First-principles data

compound, method, remark, thermochemical threshold energy at 0 K [eV]
gas-phase dissociative ionization e⁻ + TeH(OMe) → TeH + OCH3⁺ (rearranged) + 2 e⁻, CCSD(T)//ωB97X-D3(BJ), not checked against measurements, 9.21
gas-phase dissociative electron attachment e⁻ + cyclopentanone → C5H7O⁻ (SMILES O=C1[CH]CCC1) + H, ωB97M-V//ωB97X-D3(BJ), not checked against measurements, 2.34
gas-phase dissociative ionization e⁻ + AlMe2(vinyl) → AlMe2 + C2H3⁺ + 2 e⁻, B2GP-PLYP-D3(BJ)//ωB97X-D3(BJ), not checked against measurements, 12.48
gas-phase dissociative ionization e⁻ + Co(OMe)2 → Co(OMe) + OCH3⁺ (rearranged) + 2 e⁻, CCSD(T)//ωB97X-D3(BJ), not checked against measurements; a ground state's spin is unsure, 11.29
gas-phase dissociative ionization e⁻ + As(OMe)3 → As(OMe)2 + OCH3⁺ (rearranged) + 2 e⁻, CCSD(T)//ωB97X-D3(BJ), not checked against measurements, 10.57
the gas-phase dissociative electron attachment e⁻ + CHFClBr → CHClBr⁻ + F, B2GP-PLYP-D3(BJ)//ωB97X-D3(BJ), not checked against measurements, 3.06
"dissociative attachment of a free electron to AlCl2Br (gas phase, products AlCl2⁻ and Br)", ωB97M-V//ωB97X-D3(BJ), not checked against measurements, 1.80
the gas-phase dissociative electron attachment e⁻ + SiCl(NHMe) → SiCl + NHMe⁻, B2GP-PLYP-D3(BJ)//ωB97X-D3(BJ), not checked against measurements, 3.91